First-principles data

crystal  space group  system  functional  result
rhombohedral Ga₂AsBi  R3m  -  PBEsol  volume 27.2 Å³ per atom
open-framework silicon (Si24)  -  ε_biax = -0.75% in the (001) plane  PBE  lowest optical phonon at the zone centre (negative if imaginary) 57.18 cm⁻¹
hexagonal HfSiC₂  P6₃mc  -  PBEsol  calculated smallest direct gap 0.988 eV
monoclinic MgCd₂Se₃  P2₁  +0.5% strain applied along the [010] axis  r2SCAN  volume 28.0 Å³ per atom